Simulation summary

With HSE, we obtain for TCP (R-3m) a calculated minimum direct energy gap of 7.45 eV, a crystal density of 3.45 g/cm3 and a formation energy with respect to competing phases of 34 meV/atom. Experiment gives it a density of 3.47 g/cm³ (tuite). With HSE, we obtain for Zn2AuAlTe4 (I-42m) a calculated minimum direct energy gap of 1.67 eV. Calculations on LiAlW2N4 (Pnnm) with HSE yield a calculated minimum direct energy gap of 2.33 eV. With HSE, we obtain for Na3SeF (Pm-3m) a calculated minimum direct energy gap of 3.38 eV, a calculated E_g^SOC of 3.17 eV, a crystal density of 3.05 g/cm3 and a formation energy with respect to competing phases of 28 meV/atom. With HSE, we obtain for Mo2Re3O2N8H5 (Cm) a calculated minimum direct energy gap of 1.30 eV. Calculations on In2HfSe3 (C2/m) with HSE yield a calculated minimum direct energy gap of 1.19 eV and a calculated E_g^SOC of 0.94 eV. With HSE, we obtain for copper metavanadate (Pbcn) a calculated minimum direct energy gap of 2.99 eV. Calculations on ordered Sn0.5Ge0.5Se0.5S0.5 (Pmc2_1) with HSE yield a calculated minimum direct energy gap of 1.12 eV and a calculated E_g^SOC of 0.75 eV.